Simulation summary

Crystal	Space group	Case	Theory	Remark	Result	experiment
VW8AlSi2	P42/mmc	-	DFT-r2SCAN	-	reflectance at 58.4 nm by TDDFT 36.0 %; reflectance at 30.4 nm by TDDFT 0.32 %; depth of absorption at 58.4 nm by TDDFT 7.9 nm; depth of absorption at 30.4 nm by TDDFT 24.9 nm	-
Ba3GeO9Si2	C2/c	-	DFT-HSE06	-	calculated band gap 5.9 eV	-
ClCuSe2	P2_1/c	-	r2SCAN+rVV10	-	electron effective mass 0.95 m_e	-
Cu3Au-type MgPt3	-	-	DFT-r2SCAN	-	resistivity at 300 K 13 μΩ cm	-
double perovskite AlCa2O6Ta	-	-	Boltzmann equation in r2SCAN	-	mean lattice thermal conductivity at 300 K by the Boltzmann equation in r2SCAN 6.46 W/(m K)	-
silver chloride (AgCl)	F-43m	-	r2SCAN+rVV10	-	density 4.55 g/cm³; energy above competing phases 93 meV/atom; cohesive energy 2.82 eV/atom	AgCl (Fm-3m): cohesive energy 127.2 kcal/mol (298 K); AgCl (cerargyrite, Fm-3m): density 5.56 g/cm³ (given as specific gravity)
B2 CuZr	-	-	DFT-PBE	-	magnetic moment 0.2 μB/atom	-
AgF5MgPb	Pbcn	-	DFT-r2SCAN	-	formation energy -2.7 eV/atom	-
Br3Cu2Rb	Cmcm	-	r2SCAN+rVV10	-	magnetic moment 0.0 μB/atom	-
PdInPb	F-43m	-	DFT-r2SCAN	-	volume 24 Å³/atom	-
HfO6SnSr2	P2_1/c	-	DFT-r2SCAN	-	density-of-states mass of the electrons 0.42 mₑ; electron mass in the lightest direction 0.34 mₑ; electron mass in the heaviest direction 0.51 mₑ; electrons' distance to the next band at their edge 1.45 eV; density-of-states mass of the holes 6.00 mₑ; hole mass in the lightest direction 2.54 mₑ	-
AsKS2	C2/c	-	r2SCAN, of the electrons alone, at long wavelengths	-	birefringence 1.052; refractive index 2.275	-
Th3Ru	Cmcm	-	DFT-r2SCAN	-	calculated band gap 0.0 eV	-
BrHg3I2	I4/mmm	-	r2SCAN+rVV10	-	calculated band gap 1.6 eV	-
I8PdPt	Cmmm	-	rev-vdW-DF2	-	density 6.53 g/cm³; energy above competing phases 36 meV/atom; states at Fermi level 0.44 per eV per atom	-
Ca3MgN4Ti	Pnna	-	DFT-r2SCAN	-	density 3.09 g/cm³; energy above competing phases 43 meV/atom; cohesive energy 4.81 eV/atom	-
ordered Hg0.875Cd0.125	I4/mmm	ISPIN = 1	DFT-r2SCAN	-	density 11.67 g/cm³; cohesive energy 0.53 eV/atom; states at Fermi level 0.32 per eV per atom	-
Ba3C3CoN3	P6_3/m	temperature: 300	Boltzmann equation in PET-MAD, on a structure that the potential relaxed and DFT didn't	-	share of the lattice thermal conductivity that is tunnelling between modes at 300 K by the Boltzmann equation in a learned potential 9 %; share of the heat-carrying phonons' scattering that is by four-phonon collisions at 300 K by the Boltzmann equation in a learned potential 22 %; free path beyond which half of the heat is carried at 300 K by the Boltzmann equation in a learned potential 21.4 nm	-
CsGaS3Zn	Amm2	-	DFT-r2SCAN	-	calculated least direct gap 2.88 eV	-
potassium disilicate (K2Si2O5)	Fdd2	-	r2SCAN+rVV10	-	density 2.51 g/cm³; cohesive energy 5.60 eV/atom	K2Si2O5 (phase not stated): density 2.5 g/cm³
CaPt4Si4	I4/m	-	DFT-r2SCAN	-	magnetic moment 0.0 μB/atom	-
In2Li3Sn	P-3m1	-	DFT-r2SCAN	-	volume 20 Å³/atom	-
Al8W3	C2/m	-	DFT-r2SCAN	-	density 7.77 g/cm³; cohesive energy 4.99 eV/atom; states at Fermi level 0.064 per eV per atom	-
Bi3CsSe5	Pnma	-	r2SCAN+rVV10	-	static dielectric constant 35	-
rhombohedral cesium germanium bromide	R3m	-	DFT-r2SCAN	-	calculated least direct gap 1.57 eV	-
AgO	I41/acd	-	DFT-r2SCAN	-	magnetic moment 0.0 μB/atom	-
Na5O4Y	Immm	-	DFT-r2SCAN	-	formation energy -2.0 eV/atom	-
PtSSi	Pbca	-	DFT-r2SCAN	-	magnetic moment 0.0 μB/atom	-
tin diselenide (SnSe2)	P4_2/nmc	-	r2SCAN+rVV10	-	magnetic moment 0.0 μB/atom	-
MgPdSn	Pnma	-	r2SCAN, for the best-conducting or the mean polarisation	-	energy of the lowest plasmon for the best-conducting or the mean polarisation 14.04 eV	-
CuLiSi	P-3m1	-	DFT-r2SCAN	-	magnetic moment 0.0 μB/atom	-
CoLiP	P4/nmm	-	DFT-r2SCAN	the magnetic order is undecided	largest atomic moment 0.46 μB; magnetisation 0.13 T; size of the spin polarisation at Fermi level 45 %; lead of parallel spins over the best other order 0.4 meV per magnetic atom	-